Computed values

With r2SCAN, we obtain for scandium tungstate in No. 60 an elastic constant C44 of 35.1 GPa, an elastic constant C55 of 18.2 GPa and an elastic constant C66 of 17.8 GPa.